Computed values

the gas-phase protolysis W(OH)3Cl3 + H2O → W(OH)4Cl2 + HCl by ωB97X-D3(BJ) -> W-O distance (new bond in the first product) 1.87 Å, W-O Mayer bond order (new bond in the first product) 1.22, Hirshfeld charge on the W in the first product 0.81 e, H-Cl distance (new bond in the second product) 1.28 Å, H-Cl Mayer bond order (new bond in the second product) 0.99
WO2(OH)-OWO2OH cluster model of WO3 in the second intermediate state of tungsten–oxygen bond scission by HF2⁻ in water, 2 further explicit waters, etchant at 1 mol/L, a path on which the metal first binds the new group; at this point: with the bond whole and a new group other than water on the metal by B3LYP-D4/C-PCM -> W-O distance (bond to the leaving group) 1.904 Å
reaction of W(CH3)6 with HCOOH to form W(HCOO)(CH3)5 and CH4 in the gas phase by ωB97X-D3(BJ) -> W-O distance (new bond in the first product) 2.25 Å, W-O Mayer bond order (new bond in the first product) 0.96, Hirshfeld charge on the W in the first product 0.65 e, H-C distance (new bond in the second product) 1.10 Å, H-C Mayer bond order (new bond in the second product) 1.00
the gas-phase protolysis W(CH3O)Cl5 + CH3OH → W(CH3O)2Cl4 + HCl by ωB97X-D3(BJ) -> W-O distance (new bond in the first product) 1.82 Å, W-O Mayer bond order (new bond in the first product) 1.29, Hirshfeld charge on the W in the first product 0.67 e, H-Cl distance (new bond in the second product) 1.28 Å, H-Cl Mayer bond order (new bond in the second product) 0.99